Computed values

Within r2SCAN+SOC, rhombohedral Sn2GeSi2 (space group R-3m) is found to have an average volume per atom of 26.2 A^3/atom.

Within HSE06 hybrid DFT, BaPt2As (space group I-42d) (at 0.5 GPa) is found to have a computed bandgap energy of 0.00 eV.

Within r2SCAN+rVV10, SnPt4S3Se7 (space group P3m1) is found to have an average volume per atom of 21.3 A^3/atom.

hexagonal SnAuBa (space group P63/mmc) (+1.5% biaxial strain in (11-20), no Poisson relaxation) was studied in HSEsol (remark: without LO-TO splitting), where its ω_max(Γ) equals 148 cm^-1.

monoclinic ZrHfPbCaO6 (space group Cm) was studied in DFT-LDA, where its E_f equals -3.31 eV per atom.

Within DFT (PBEsol), MgZnSeTe (space group Cc) is found to have a hole conductivity effective mass (directional harmonic mean) of 0.343 m0, an isotropic shear modulus μ (Hill approximation) of 18.06 GPa, a VRH-averaged elastic modulus E of 48.18 GPa, a Poisson's ratio (Voigt–Reuss–Hill average) of 0.334 and a longitudinal sound velocity vl (polycrystalline) of 4.005 km/s.

Within HSE06+D3, orthorhombic SiH3Br (space group Cmc21) (at 2 gigapascals) (remark: without LO-TO splitting) is found to have an ω_max(Γ) of 2328 cm^-1.

Within r2SCAN+D4, KSrBi (space group P4/nmm) is found to have an average volume per atom of 45.6 A^3/atom.